First-principles data

crystal & case & functional & remark & change in the surface-normal dipole moment per cell on adsorption, positive if its positive end is on the vacuum side [e Å] & ΔZPE for adsorption [eV] & harmonic adsorption entropy at 250 °C and 1 bar [J/(mol K)] \\
\hline
a-SiO₂ slab with 4.1 surface OH per nm² & SiCl4 adsorbed, 1.45 nm² cell & r2SCAN+rVV10 & one patch of a glass that a learned potential made; the reference surface relaxed to a lower form; the slab has a lower form & -0.09 & 0.01 & -148 \\